Within rev-vdW-DF2, inward F transport at the tetragonal MoSi2(110) surface terminated by both Mo and Si (1.9 fluorine atoms per square nanometre, from its most stable site on the surface to its most stable site 2.15 to 4.3 Å down) (remark: not checked against measurements; rough, as the saddle is mainly a motion of other atoms; the saddle leads to a state with a displaced host atom) is found to have a zero-point vibrational energy (ZPVE) correction to the barrier height of 0.01 eV and a pre-exponential factor at 300 °C of 3.7e+11 s⁻¹.